Simulation summary

crystal	case	functional	remark	dTS(N–H), reacting atoms [Å]	dTS(O–H), reacting atoms [Å]	dTS(Hf–O), reacting atoms [Å]
amorphous HfO2 with 6.7 OH per nm²	reaction Hf(NEtMe)4 → HfC12H32N4(H)* (in which the surface's O-H bond parts, with what it took from the surface in brackets; Hf(NEtMe)4 = tetrakis(ethylmethylamido)hafnium) at a full inhibitor layer of ethanol (bound by EtOH + OH* → C2H5O* + H2O; 5.9 per nm²), less one molecule per cell,, 1.19 nm² cell	r2SCAN+rVV10	an unconfirmed saddle; one patch of a glass that a learned potential made	1.30	1.20	4.38